Simulation summary

[r2SCAN+rVV10] AlN(101̄0) surface with each top-layer Al capped by one NH₂ and each top-layer N by one H, band of the twist of CH2 bonded to C and N (3 modes per cell) at the reacting site after the step N-H* + Hf(NEtMe)4 → N-Hf(NEtMe)3* + HNEtMe, cell covering 0.9 square nanometres (remark: noisy force constants; the product may have lower forms): share of the assigned vibration in the band = 66 %
[HSE06-D3//r2SCAN+rVV10] AlMe3 adsorbed on α-cristobalite SiO2(101) with 4.9 NH2 per nm², molecular adsorption, coverage 0.61 nm⁻² (remark: not checked against measurements; the surface is metastable, as it has a lower form): adsorption energy with respect to half a free trimethylaluminum dimer = -1.05 eV
[transition-state theory on r2SCAN+rVV10] amorphous Al₂O₃ surface with an OH density of 7.2 nm⁻², reaction O-H* + MoCp2H2 → O-MoH2(C5H5)* + CpH (MoCp2H2 = bis(cyclopentadienyl)dihydridomolybdenum), 1.11 nm² surface unit cell, gas-phase pressure of 10 Pa (remark: this method missed its lab check on sticking probabilities; one patch of a glass that a learned potential made; the slab has a lower form): Arrhenius activation energy for reaction from the adsorbed state (250 °C) = 1.61 eV, log10(ν / s⁻¹) of the reaction out of the adsorbed state at 250 °C = 12.6, log10 of the forward rate constant from the adsorbed state (s⁻¹) at 250 °C = -2.9, log10 of the backward rate constant (s⁻¹) at 250 °C = 7.7, log10 of the reactive sticking coefficient at 250 °C = -10.5
[LAK + Boltzmann transport with a constant mean free path] InNi₂Lu₂ in P4/mbm, tetragonal, geometry optimized at the r²SCAN level (remark: not checked against measurements): orbital contribution to the transverse MR ratio (3-axis avg., B·λ = 100 T·nm) = 2.8 %, orbital contribution to the transverse MR ratio (3-axis avg., B·λ = 1000 T·nm) = 66 %, longitudinal orbital magnetoresistance Δρ/ρ at Bℓ = 100 T nm, averaged over three axes = 0.68 %, longitudinal orbital magnetoresistance Δρ/ρ at Bℓ = 1000 T nm, averaged over three axes = 10 %
[DFT (r2SCAN)] amorphous InGaZnO4 (cooled at 270 K/ps), O atom (of a hydroxyl; neighbours Zn at 1.98 Å (which has 4 O), Zn at 1.99 Å (5 O), In at 2.13 Å (5 O); H at 1.030 Å; 1.03 Å from the defect) at interstitial H (charge +1; as a hydroxyl; nearest metals Zn at 2.4 Å, Zn at 2.5 Å, Zn at 2.6 Å, Ga at 2.6 Å and In at 2.6 Å) (remark: such values missed their lab check; a learned potential made the glass): NQCC C_Q for ¹⁷O = -2.76 MHz, quadrupolar asymmetry parameter η_Q = 0.12
[optB88-vdW//r2SCAN+rVV10] clean ruthenium (0001) surface, reaction Mo(cht)(CO)3 → Mo(cht)(CO)2* + CO* (Mo(cht)(CO)3 = tricarbonyl(cycloheptatriene)molybdenum), cell footprint 1.01 nm² (remark: not checked against measurements): reaction energy before product desorption, relative to the separated reactants = -4.00 eV
[rev-vdW-DF2//r2SCAN+rVV10] clean tungsten (110) surface, reaction Mo(NtBu)2(NMe2)2 → Mo(NtBu)(NMe2)2* + NtBu* (Mo(NtBu)2(NMe2)2 = bis(tert-butylimido)bis(dimethylamido)molybdenum) at a full inhibitor layer of butanal (bound by butanal → C4H7O* + ½ H2; 4.0 per nm²), less one molecule per cell,, cell footprint 1.48 nm² (remark: not checked against measurements; a product has no bond to the surface, and might desorb): reaction energy before product desorption, relative to the separated reactants = 0.38 eV
[ωB97M-V//ωB97X-D3(BJ)] gas-phase dissociation Ta(O)Me2 → Ta(O)Me + CH3 (remark: not checked against measurements; spin-contaminated): dissociation energy at 0 K = 3.37 eV
[rev-vdW-DF2] unmodified Cu₂O (111) surface, ordered monolayer of the thiol C11H25NS (R-SH → RS* + H*, R = 11-aminoundecyl, H* on a surface anion) (remark: not checked against measurements; a non-stoichiometric surface may be more stable; a small difference, which magnifies errors; at one density or more, the molecules pull a cation off the surface, and may etch it; at one density or more, includes a rearrangement of the surface): reaction energy per additional molecule as coverage goes from 3.23 to 4.84 nm⁻² (negative if favourable) = -2.7 eV
[rev-vdW-DF2] reaction TiNF* + H* → TiN* + HF* on N/Ti-terminated TiN(100) (remark: freeing the products takes more than this barrier; a reactant or product has no intact minimum): breaking Ti-F bond distance at the TS = 3.66 Å, F-H bond length in the transition state (forming bond) = 0.99 Å, imaginary frequency of the transition state (magnitude, rigid slab) = 64 cm⁻¹, net Bader charge on the adsorbate in the activated complex = -0.22 e, ΔZPE‡ (forward) = 0.09 eV
[r2SCAN+rVV10] single Al atom on freestanding pristine graphene, at its final position after adsorption (remark: this method missed its lab check): distance from the sheet's mid-plane = 2.08 Å
[ωB97M-V//ωB97X-D3(BJ)] gaseous TiF4(C2H4), name: (ethylene)tetrafluorotitanium (remark: not checked against measurements): first vertical ionization energy = 11.20 eV, AIE (cation is a loosely bound fragment complex) = 10.05 eV, electron affinity (vertical) = 0.67 eV, adiabatic EA with the anion optimized to a complex of weakly interacting fragments = 1.77 eV, vertical electron detachment energy of the weakly bound anionic fragment complex = 2.89 eV
[r2SCAN+rVV10//rev-vdW-DF2] conversion of the ring species cyclo[CH₂CHCHCH₂CHCHCHCH]* to cyclo[CH₂CHCHCHCHCHCHCH]* with release of H* onto Cu(111) (remark: not checked against measurements): reaction energy with each species adsorbed separately = -0.34 eV
[DFT (r2SCAN)] 2H-tungsten diselenide, O–vacancy complex (O_{Se}–V_{W}), 2H polytype, at the measured lattice, charge 0, Cs symmetry, local vibrational mode: the 2nd highest of 4, an asymmetric W-O-W stretch (remark: the ground state's spin is unsure): harmonic wavenumber shift Δν on substituting ¹⁸O for ¹⁶O at the defect's oxygen site = -24.4 cm⁻¹
[PBEsol at r2SCAN's lattice] silicon, C–F complex (C_{Si}–Fᵢ), net charge -1, Cs with pseudo-C2v symmetry: average C–Si bond length (2 bonds of the defect C, 64-site supercell, single k-point) = 1.976 Å, length of the shortest F–Si bond at the defect center in a supercell of 64 lattice sites with single-k-point sampling = 1.859 Å
[hybrid DFT (HSE06)] bixbyite dysprosia, B substituting for O (B_{O}): shortest B–Dy bond length, q = -3 = 2.28 Å, displacement of B from the lattice site in charge state -3 = 0.44 Å